Computed values

MoIr, (110)-oriented film, thickness ≈ 10 Å, indexed as {100} in the underlying cubic cell by DFT (PBEsol) -> theoretical band gap Eg 0.00 eV
InAu2SbBi2, (11-20)-oriented film, thickness t ≈ 9 Å (ordered-cell indices) by SG4 -> theoretical band gap Eg 0.00 eV
tetragonal AcOCl [P4/nmm, No. 129], (100) surface, 6.3 Å thick by hybrid DFT (HSE06) -> theoretical band gap Eg 4.56 eV
full-Heusler HfNi2Sn [Fm-3m], (110) surface, 8.8 Å film by DFT (r2SCAN) -> theoretical band gap Eg 0.00 eV [experiment: bulk HfNi2Sn (Heusler, Fm-3m): band gap 0 eV (a metal, no gap)]